DFT results

HISS run on (010) monoclinic Y₃Pt₂Ni surface [P2₁/m, monoclinic], 8.7 Å thin film (remark: doubtful: it includes the strain energy of another functional's geometry) finished: surface energy = 1.36 J/m2
GGA-PBEsol run on (100) monoclinic Fe₈Co₂Si surface [C2/m, monoclinic], 13.7 Å thin film finished: surface energy = 3.15 J/m2
WC run on (010) monoclinic ZnWO₄ surface [P2₁/c, monoclinic], 7.0 Å thin film (remark: doubtful: it includes the strain energy of another functional's geometry) finished: surface energy = 0.78 J/m2
BEEF-vdW run on (100) tetragonal Pt₃Cu₄ surface [I4/mmm, tetragonal], 6.8 Å thin film (remark: doubtful: it includes the strain energy of another functional's geometry) finished: surface energy = 1.59 J/m2
HISS run on (001) tetragonal PtAg₈ surface [I4/mmm, tetragonal], 8.0 Å thin film (remark: doubtful: it includes the strain energy of another functional's geometry) finished: surface energy = 0.99 J/m2
r2SCAN meta-GGA run on (010) orthorhombic SrZrSe₃ surface [Pnma, orthorhombic], 5.9 Å thin film finished: surface energy = 0.72 J/m2
HSE06 hybrid DFT run on (101̄0) hexagonal YbZnSn surface [P6₃mc, hexagonal], 15.9 Å thin film (remark: doubtful: it includes the strain energy of another functional's geometry) finished: surface energy = 1.26 J/m2
GGA-PBEsol run on LiMgInO3 [Imm2], (010) surface, 4.3 Å film finished: surface energy = 0.92 J/m2
GGA-PBEsol run on (010) monoclinic In₄GaPSb₄ surface [Cm, monoclinic], 4.5 Å thin film finished: surface energy = 0.41 J/m2
HSE06 hybrid DFT run on (001) monoclinic CaLaCuTe₃ surface [P2₁/m, monoclinic], 9.6 Å thin film finished: surface energy = 0.24 J/m2
GGA-PBEsol run on (001) monoclinic Fe₂Pd₅ surface [C2/c, monoclinic], 7.0 Å thin film finished: surface energy = 2.04 J/m2
DFT-LDA run on BeCu [Pm-3m], (110) surface, 20.7 Å film (remark: doubtful: it includes the strain energy of another functional's geometry) finished: surface energy = 2.19 J/m2
r2SCAN+SOC run on Hf3RuZn2 [P4/mmm], (110) surface, 9.1 Å film (remark: doubtful: it includes the strain energy of another functional's geometry) finished: surface energy = 1.96 J/m2
GGA-PBEsol run on (112̄0) hexagonal Nb₄SnC₂S surface [P6̄m2, hexagonal], 4.9 Å thin film finished: surface energy = 2.21 J/m2
EAM (force field) run on (100) tetragonal Au₄Ag₅ surface [I4/mmm, tetragonal], 8.6 Å thin film finished: surface energy = 1.05 J/m2
DFT-LDA run on (101̄1) rhombohedral TiPt₂Al₄ surface [R3̄m, rhombohedral], 10.9 Å thin film (remark: doubtful: it includes the strain energy of another functional's geometry) finished: surface energy = 1.96 J/m2
r2SCAN+rVV10+SOC run on (001) orthorhombic YAgSe₂ surface [P2₁2₁2₁, orthorhombic], 20.4 Å thin film (remark: doubtful: it includes the strain energy of another functional's geometry) finished: surface energy = 0.70 J/m2
GGA-PBEsol run on (100) monoclinic Y₂ZnSn surface [P2₁/m, monoclinic], 11.2 Å thin film finished: surface energy = 1.27 J/m2
HISS run on (110) monoclinic RuFeP₄ surface [P2/m, monoclinic], 12.2 Å thin film (remark: doubtful: it includes the strain energy of another functional's geometry) finished: surface energy = 2.04 J/m2
r2SCAN+rVV10 run on (101̄1) rhombohedral FeNi₆ surface [R3̄, rhombohedral], 12.3 Å thin film finished: surface energy = 2.98 J/m2
GGA-PBEsol run on (0001) trigonal Co₇Ni₂ surface [P3̄1m, trigonal], 12.0 Å thin film finished: surface energy = 2.63 J/m2
HSE06 hybrid DFT run on Ca2ScBiO6 [P21/c], (010) surface, 8.6 Å film finished: surface energy = 1.26 J/m2
r2SCAN meta-GGA run on (112̄0) rhombohedral In₅N₂As₂Sb surface [R3m, rhombohedral], 4.0 Å thin film finished: surface energy = 0.25 J/m2
HSE06 hybrid DFT run on (101̄0) hexagonal RuRh₃ surface [P6₃/mmc, hexagonal], 9.3 Å thin film (remark: doubtful: it includes the strain energy of another functional's geometry) finished: surface energy = 2.40 J/m2